First-principles data

ReW2S6 (Cm)
functional: r2SCAN+D3(BJ)
ρ: 7.687 g/cm³
average nearest-neighbor distance: 2.392 Å
a-axis length: 12.38 Å
lattice parameter b: 3.211 Å
lattice constant c: 9.530 Å
cell angle beta (conventional cell): 121.7 °

ZrCd2Sb (I-4m2)
functional: r2SCAN
remark: without LO-TO splitting
highest phonon wavenumber at q = 0 (without LO–TO splitting): 164 cm^-1

monoclinic CoIrNi2Cu2 (C2/m)
functional: r2SCAN
remark: doubtful: it includes the strain energy of another functional's geometry
enthalpy of formation: 0.09 eV per atom

monoclinic Ag4Cd2SiGeS8 (Pm), (001)-plane biaxial strain: -2%
functional: PBEsol
electron effective mass: 0.15 m₀

trigonal Ge2As2Te5 (P-3m1), +1.5% [0001] uniaxial strain
functional: r2SCAN+rVV10
calculated minimum vertical band gap: 0.440 eV

C56H62Sn2 (P-1)
functional: rVV10
enthalpy of formation: -0.08 eV per atom

tetragonal SrIr2P2 (I4/mmm), -1.5% [110] uniaxial strain
functional: PET-MAD-S 1.6 (machine-learned potential)
strain energy: 3.303 meV atom⁻¹
longitudinal stress in uniaxial tension (+) or compression (−): -3.834 GPa

tetragonal Ta2Ni3 (P4/nmm), (001)-plane biaxial strain: +1%
functional: OFR2
density of states within about 0.2 eV of the Fermi energy: 0.484 states/eV per atom